Computed values

[hybrid DFT (HSE06)] BaSrCa2O8 (space group C2/m): calculated band-gap energy = 4.3 eV
[DFT (r2SCAN)] SrAgZnGa2 (space group #119): bulk resistivity × MFP, c direction = 11.59 10⁻¹⁶ Ω m²
[MS2] dicobalt silicide (space group #189) (remark: doubtful: it includes the strain energy of another functional's geometry): enthalpy of formation = -0.3 eV/atom; vs experimental value: Co2Si (Pnma): formation enthalpy = -117.2 kJ/mol, or -0.4049 eV/atom (298 K)
[hybrid DFT (HSE06)] InGa2B2As5 (space group #160): calculated band-gap energy = 0.2 eV
[DFT-PBEsol] Y6BiO12 (space group #148), -2.4% uniaxial deformation along [0001]: electronic density of states near the Fermi level (within about 0.4 eV) = 0.573 states/eV per atom, E_strained − E_unstrained = 5.201 meV atom⁻¹, uniaxial stress σ (positive in tension) = -5.078 GPa
[PET-OMat-S (machine-learned potential)] ZnPbAs2 (space group R3m): G_VRH = 21.27 GPa, VRH-averaged elastic modulus E = 55.19 GPa, single-crystal elastic constant C11 = 82.15 GPa, single-crystal elastic constant C12 = 33.70 GPa, single-crystal elastic constant C13 = 22.75 GPa, single-crystal elastic constant C33 = 86.17 GPa
[hybrid DFT (HSE06)] KBiF4 (space group I41/amd): lowest optical-branch frequency at the BZ center (negative for an imaginary mode) = -112.6 cm^-1
[DFT (LDA)] MgZn2Cl6 (space group #12): enthalpy of formation = -1.5 eV/atom
[DFT (r2SCAN)] ordered K0.5Na0.5TlI2 (space group #10), -1.5% uniaxial deformation along [100]: d_max from Na to its first coordination shell = 3.355 Å, mean lateral strain ε_lat = 0.540 %
[DFT (r2SCAN)] LaYTe2F2 (space group #10): enthalpy of formation = -2.9 eV/atom
[hybrid DFT (HSE06)] Gd6As2PSb3 (space group #12): net spin moment = 3.5 μB per atom
[DFT-PBEsol] lithium aluminum disulfide (space group #166): long-wavelength refractive index n∞ averaged over polarisation directions = 2.441, birefringence (ne − no) = -0.189
[DFT (r2SCAN)] ordered Mo2Sn0.5Ge0.5C (space group #187): electronic density of states near the Fermi level (within about 0.2 eV) = 0.553 states/eV per atom
[DFT (r2SCAN)] In3Ga5P2As6 (space group R3m): a-axis length = 4.084 Å, cell parameter along the c axis = 80.46 Å, mass density = 5.164 g/cc, average nearest-neighbor distance = 2.471 Å, distance from phosphorus to the closest atom in its first coordination shell = 2.368 Å, d_max from P to its first coordination shell = 2.555 Å
[DFT (r2SCAN)] Cu3Al (space group #123): e-ph resistivity at 300 K (I ∥ ab) = 4.006 uOhm cm, phonon-limited resistivity along the c axis at 300 K = 4.134 uOhm cm, λep = 0.283, average distance an electron travels between collisions at 300 K = 18.63 nm
[DFT (r2SCAN)] Mg6CuAl (space group #38) (remark: doubtful): electronic density of states near the Fermi level (within about 0.2 eV) = 0.281 states/eV per atom
[MACE-MPA-0 (machine-learned potential)] IrCuAl6 (space group #123): lowest optical-branch frequency at the BZ center (negative for an imaginary mode) = 67.50 cm^-1
[SevenNet-l3i5+D3(BJ) (machine-learned potential)] ordered Mg0.5Cd0.25Hg0.25Te (space group #156), (0001) plane strained biaxially by +2%: E_strained − E_unstrained = 4.705 meV atom⁻¹, mean in-plane stress σ∥ (positive = tensile) = 1.091 GPa
[DFT-PBEsol] Co5IrNi3 (space group P31m): K0 = 240 GPa
[CAM-B3LYP] RbCaH2F (space group #123): calculated band-gap energy = 7.4 eV
[WC] ScAgZnAl (space group #216): calculated band-gap energy = 0.0 eV
[MACE-MPA-0 (machine-learned potential)] ordered InP0.2Sb0.8 (space group #160), under biaxial strain of +3% in the (0001) plane, other dimensions fixed: E_strained − E_unstrained = 18.81 meV atom⁻¹, mean in-plane stress σ∥ (positive = tensile) = 2.765 GPa
[LAK] LiYS2 (space group #141): calculated minimum direct band gap = 2.720 eV
[DFT (r2SCAN)] Ir2RhCu (space group #99): electronic density of states near the Fermi level (within about 0.2 eV) = 0.694 states/eV per atom, ⟨vF⟩ = 4.996 10⁵ m/s, Drude plasma energy ħω_p averaged over directions = 6.405 eV, Drude plasma frequency for light polarized in the basal plane = 6.688 eV, unscreened plasma frequency along c = 5.797 eV, direction-averaged resistivity scaling figure of merit (ρ0λ) = 7.097 10⁻¹⁶ Ω m²
[PET-MAD-S 1.6 (machine-learned potential)] Mo2P3 (space group #187): lowest optical-branch frequency at the BZ center (negative for an imaginary mode) = 145.3 cm^-1
[Stillinger-Weber (force field)] alpha-gallium nitride, +1.2% uniaxial deformation along [1-100]: E_strained − E_unstrained = 1.441 meV atom⁻¹, uniaxial stress σ (positive in tension) = 3.357 GPa
[DFT (LDA)] In2PbBr6 (space group #146) (remark: without LO-TO splitting): top zone-centre optical mode = 229 cm^-1
[DFT (r2SCAN)] Hf2ZrIn (space group P4/mmm): lowest optical-branch frequency at the BZ center (negative for an imaginary mode) = 81.04 cm^-1
[hybrid DFT (HSE06)] Cs2TiBr4Cl2 (space group #139): calculated band-gap energy = 2.6 eV
[DFT (LDA)] Ti3InAl2 (space group #123): enthalpy of formation = -0.4 eV/atom
[revTPSS] Ti3NbN2 (space group #44) (remark: doubtful: it includes the strain energy of another functional's geometry): enthalpy of formation = -1.2 eV/atom
[WC] Si7Ge5P16 (space group P1) (remark: doubtful): average electron effective mass = 0.63 m_e